DFT results

At the r²SCAN+rVV10 level, VMo2TaSe8 (P3m1) (-1.5% uniaxial strain along [11-20]) shows an avg. transverse strain ε_T of 0.316 %.
According to PBEsol, CoNi₄ (R-3m, No. 166) (+2.4% [0001] uniaxial strain) has an avg. transverse strain ε_T of -0.475 %.
According to HSE06, Na₃GaI₄ (I4/mmm, No. 139) (-3% [110] uniaxial strain) has an avg. transverse strain ε_T of 0.741 %.
At the r2SCAN level, CaPt₂Au₄ (I4/mmm, No. 139) (+2.4% [110] uniaxial strain) shows an avg. transverse strain ε_T of -0.708 %.
At the r2SCAN level, Zr₂Ni₄GaSb (P-3m1, No. 164) (+1% [1-100] uniaxial strain) shows an avg. transverse strain ε_T of -0.317 %.
According to r2SCAN, SrCa₃Cu₄ (P3m1, No. 156) (-1% [1-100] uniaxial strain) has an avg. transverse strain ε_T of 0.302 %.
At the r2SCAN level, Nb3Si5C8 (P3m1) (+1.2% uniaxial strain along [1-100]) shows an avg. transverse strain ε_T of -0.252 %.
At the r2SCAN level, In₄NAs₃ (P3m1, No. 156) (+2% [0001] uniaxial strain) shows an avg. transverse strain ε_T of -0.521 %.
At the r2SCAN level, PdCu₈ (I4/mmm, No. 139) (+2.4% [001] uniaxial strain) shows an avg. transverse strain ε_T of -0.929 %.
At the r2SCAN level, calcite-type FeBO₃ (-2% [0001] uniaxial strain) shows an avg. transverse strain ε_T of 0.421 %.
At the HSE06 level, Ba₂SrI₆ (P-62m, No. 189) (-1.6% [11-20] uniaxial strain) shows an avg. transverse strain ε_T of 0.623 %.
At the r²SCAN+rVV10 level, CaNi2Sb2O4Se2 (I4/mmm) (-2.4% uniaxial strain along [110]) shows an avg. transverse strain ε_T of 0.591 %.